DFT results

GGA-PBEsol run on Tl2LiMnH6 in P-3m1, pressure: 6 GPa finished: volume = 9.6 Å³/atom
GGA-PBEsol run on Mg2SSe in P3m1 finished: density = 2.731 g/cm³, mean distance to the nearest neighbour = 2.478 Å, lattice constant a = 4.119 Å, lattice constant c = 6.606 Å, mean distance from the Mg site to its 4 nearest neighbours = 2.509 Å
MACE-MPA-0 (machine-learned potential) run on Al5AsSe4 in Immm finished: volume = 19.9 Å³/atom
r²SCAN+rVV10 run on In2ZrCl6 in P-31m, pressure: 3 GPa finished: lattice constant a = 7.265 Å, lattice constant c = 5.331 Å, density = 3.636 g/cm³, mean distance to the nearest neighbour = 2.581 Å
GW (G0W0 from r²SCAN) run on Zn7Se5Te2 in R3m finished: theoretical smallest direct gap = 1.778 eV
HSE06 hybrid DFT run on Sc3Ru2Ga in P4/mmm finished: bulk modulus = 124 GPa
rev-vdW-DF2 run on TaNbPdTe6 in Cm (remark: doubtful: it includes the strain energy of another functional's geometry) finished: formation energy = -0.30 eV/atom
GGA-PBEsol run on VMnIrNi in Pmmm (remark: doubtful) finished: magnetic moment = 0.33 μB/atom
GGA-PBEsol run on TiCoRhSi in Cmmm, +2% (001) biaxial strain finished: volume = 12.8 Å³/atom
PET-MAD-S 1.6 (machine-learned potential) run on CuAl2NSe2 in I-4m2 finished: volume = 17.0 Å³/atom
r²SCAN+D3(BJ)-ATM run on BaSbS2F in P21/c finished: hole mass (harmonic mean over directions) = 2.473 m_e
PBE+U run on K5FeO4 in Pmmn finished: magnetic moment = 0.50 μB/atom